According to HSE06 ΔSCF on r2SCAN geometries, La on Al's site next to interstitial H in α-Al2O3 (space group R-3c) (charge -1, atom: Al with 6 O at 1.74 to 2.14 Å, 3.4 Å from the defect) (remark: such values missed their lab check, which had only other elements) has an Al 2p binding energy shift with respect to the pristine bulk of -0.68 eV.

According to HSE06 ΔSCF on r2SCAN geometries, the B_Al–H_i center in AlN (charge -1, atom: Al with 1 H at 1.83 Å, 4 N at 1.90 to 1.92 Å and 1 B at 2.47 Å, 1.8 Å from the defect) (remark: such values missed their lab check, which had only other elements) has an Al 2p binding energy shift with respect to the pristine bulk of -0.42 eV.

According to HSE06 ΔSCF, an Al atom (bonded to 5 O at 1.79 to 1.96 Å; 1.8 Å into the amorphous Al2O3 from the interface) in a stack of cation-terminated In0.5Ga0.5As(001)/Al2O3 heterostructure (remark: atoms' shifts narrowly missed their lab check; one small model of the interface; the alloy is an ordered stand-in; the frozen core made Al's shifts 12% off in test molecules) has an E_B − ⟨E_B⟩ for Al 2p (average taken inside the amorphous Al2O3) of -0.80 eV.

According to PBEsol ΔSCF on HSE06 geometries, an Al atom (bonded to 4 O at 1.73 to 1.85 Å; 2.0 Å from the defect's centre; 1.4 Å into the amorphous Al2O3 from the interface) at an O vacancy (charge +2; 0.5 Å into the amorphous Al2O3 from the interface) in a stack of amorphous HfO2/amorphous Al2O3 heterostructure (remark: atoms' shifts narrowly missed their lab check; one small model of the interface; includes a wider rearrangement of the stack; the frozen core made Al's shifts 12% off in test molecules) has a defect-induced shift in the Al 2p binding energy of the same atom of 0.94 eV, a ΔE_B^initial(Al 2p) vs. the same atom without the defect of 0.97 eV and a final-state contribution to the Al 2p core-level shift relative to the same atom without the defect of -0.03 eV.

At the PBEsol ΔSCF on HSE06 geometries level, an Al atom (bonded to 4 O at 1.74 to 1.82 Å; 2.5 Å from the defect's centre; 0.1 Å into the amorphous Al2O3 from the interface) at interstitial H (charge +1; 1.9 Å into the amorphous SiO2 from the interface) in a stack of amorphous Al2O3 on amorphous SiO2 (remark: atoms' shifts narrowly missed their lab check; one small model of the interface; the frozen core made Al's shifts 12% off in test molecules) shows an E_B − ⟨E_B⟩ for Al 2p (average taken inside the amorphous Al2O3 without the defect) of 1.70 eV, an initial-state contribution to the Al 2p core-level shift relative to the mean line position inside defect-free amorphous Al2O3 of 1.48 eV and a core-hole screening part of the aluminum 2p XPS peak shift from the mean position inside the defect-free amorphous Al2O3 layer of 0.22 eV.

At the r2SCAN ΔSCF on HSE06 geometries level, an Al atom (bonded to 5 O at 1.78 to 1.98 Å; 6.2 Å into the amorphous Al2O3 from the interface) in a stack of Al2O3 on In-terminated InAs(001) (remark: atoms' shifts narrowly missed their lab check; one small model of the interface; the frozen core made Al's shifts 12% off in test molecules) shows an E_B − ⟨E_B⟩ for Al 2p (average taken inside the amorphous Al2O3) of -0.35 eV.